Calculated properties

formula	symmetry	system	measured	theory	remark	result
ordered MnS$_{0.5}$Se$_{0.5}$	R-3m	neutral sulfur-on-selenium antisite (SSe), 28-atom simulation cell	-	DFT-PBEsol	-	calculated widest gap near the Fermi level 0.300 eV; calculated gap between filled and empty levels 0.300 eV
rutile MgF$_{2}$(001) surface	P4$_{2}$/mnm	thickness t = 4.6 Å	-	HSE06+D3(BJ)	-	ionization energy 9.18 eV
PtPb$_{4}$	P4/nbm	-	-	DFT-PBEsol	-	density of states within about 0.2 eV of the Fermi level 0.502 states/eV per atom
ThOs$_{2}$B$_{2}$	Fddd	substitutional lanthanum on the thorium site (LaTh), substitution level 1/6	-	DFT-r2SCAN	-	lattice constant a 6.596 Å; lattice constant b 9.089 Å; lattice constant c 10.14 Å; mean distance from the doped site to its 10 nearest neighbours 3.037 Å; change in volume per atom 0.232 %
TaMoSe$_{2}$Te$_{2}$	P3m1	substitutional iodine on the tellurium site (ITe) (next to 3 Ta), substitution level 1/8	-	r2SCAN+D3(BJ)	-	density of states within about 0.4 eV of the Fermi level 0.243 states/eV per atom
ordered In$_{0.5}$Ga$_{0.5}$Se$_{0.5}$Te$_{0.5}$	P3m1	sheet, number of layers: 4	-	HSE06@PBE	-	calculated smallest direct gap 0.843 eV
TaWS$_{2}$Se$_{2}$	P3m1	neutral tantalum vacancy (VTa), 24-atom simulation cell	-	rev-vdW-DF2	-	density of states within about 0.4 eV of the Fermi level 0.207 states/eV per atom
Rb$_{2}$Pd$_{3}$Se$_{4}$(010) surface	Fddd	thickness t = 8.5 Å	-	DFT-r2SCAN	-	mean distance to the nearest neighbour 2.660 Å; distance between the film's outermost nuclei 6.983 Å; shortest distance between two atoms 2.372 Å
γ-MoC(11-20) surface	-	thickness t = 4.4 Å	-	DFT-r2SCAN	-	surface energy 3.59 J/m²
CdGeP$_{2}$ chalcopyrite(110) surface	-	thickness t = 6.1 Å	-	DFT-r2SCAN	-	surface energy 0.75 J/m²
CsRbSnF6	P3m1	(11-20) surface, 12.4 Å film	-	DFT-PBE	-	electron affinity 2.83 eV
CsBiF$_{6}$(11-20) surface	R-3	thickness t = 4.0 Å	-	HSE06@PBE	-	calculated band gap 5.68 eV
AuCuSn2	Imm2	(010) surface, 5.3 Å film	-	DFT (LDA)	-	density of states within about 0.2 eV of the Fermi level 0.596 states/eV per atom
ordered Sn$_{0.5}$Ge$_{0.5}$Bi$_{2}$Te$_{4}$	C2/m	sheet, number of layers: 2	-	rev-vdW-DF2	-	hole mass (harmonic mean over directions) 0.313 m_e
CuGaOS	P3m1	(11-20) surface, 3.5 Å film	-	DFT-PBEsol	-	mean distance to the nearest neighbour 2.004 Å; distance between the film's outermost nuclei 2.915 Å; shortest distance between two atoms 1.829 Å
pyrite CoS$_{2}$	-	-	ordered moment = 0.9 μB (pyrite type, for Co, neutron diffraction and NMR)	RPBE	-	density of states within about 0.4 eV of the Fermi level 0.501 states/eV per atom; spin polarisation near the Fermi level 40.63 %; largest spin moment on one atom 0.793 μB
Be$_{3}$Mn(111) surface	Pm-3m	thickness t = 9.3 Å	-	MACE-MPA-0 (machine-learned potential)	-	surface energy 2.24 J/m²
Rh$_{2}$Bi	Fm-3m	-	-	rev-vdW-DF2	-	density of states within about 0.4 eV of the Fermi level 0.507 states/eV per atom
ordered Sn$_{0.2}$Si$_{0.3}$Ge$_{0.5}$	C2	-	-	DFT-PBEsol	-	mean distance from Sn to its 4 nearest neighbours 2.627 Å
ordered PbW$_{0.5}$Mo$_{0.5}$O$_{4}$	C2	-	-	AM05	-	calculated widest gap near the Fermi level 2.984 eV; calculated gap between filled and empty levels 2.984 eV
NaAlSi(100) surface	P4/nmm	thickness t = 4.1 Å	-	DFT-r2SCAN	-	ionization energy 3.26 eV
Sn$_{4}$P$_{3}$(10-11) surface	R-3m	thickness t = 6.9 Å	-	DFT-PBE	doubtful	density of states within about 0.2 eV of the Fermi level 0.290 states/eV per atom
YScAlN$_{3}$	P3m1	neutral aluminum-on-yttrium antisite (AlY), vs. pure elements, 24 atoms/cell	-	DFT (LDA)	doubtful: it includes the strain energy of another functional's geometry	formation energy 1.97 eV
CdZn2S3	I-4m2	In substituting for Cd, 1 in 5	-	PBE+D3	-	calculated widest gap near the Fermi level 1.544 eV; calculated gap between filled and empty levels 0.000 eV
WZ InAs(10-10) surface	-	thickness t = 3.7 Å	InAs (F-43m): surface energy = 0.43 J/m² (single crystal, (110) face, indentation)	DFT-PBEsol	-	surface energy 0.42 J/m²
MoReS2Se2	Cm	-	-	PBE+D3(BJ)	-	formation energy -0.57 eV per atom
BiSbTe$_{3}$	C2/m	neutral tellurium-on-antimony antisite (TeSb), 30-atom simulation cell	-	PBEsol+D3(BJ)	-	calculated gap between filled and empty levels 0.000 eV
ordered In$_{0.8}$Ga$_{0.2}$As$_{0.4}$Sb$_{0.6}$	Cm	substitutional aluminum on the indium site (AlIn) (site 3 of 4), substitution level 1/12	-	PET-MAD-S 1.6+D3(BJ) (machine-learned potential)	-	substitution energy -0.16 eV
CdAlGaTe$_{4}$	I-4	-	-	MS2	-	formation energy -0.42 eV per atom
Hg$_{3}$Te$_{2}$Br$_{2}$	I2$_{1}$3	-	band gap = 2.7 eV (cubic)	DFT (LDA)	-	calculated widest gap near the Fermi level 1.715 eV; calculated gap between filled and empty levels 1.715 eV
CoAg	P-6m2	-	-	DFT-PBE	-	density of states within about 0.2 eV of the Fermi level 0.985 states/eV per atom; mean Fermi velocity 3.411 10⁵ m/s; spin polarisation near the Fermi level -69.75 %; largest spin moment on one atom 1.843 μB
NaCl-type SnSe(110) surface	-	thickness t = 4.2 Å	-	PET-OMAD-S (machine-learned potential)	-	surface energy 0.23 J/m²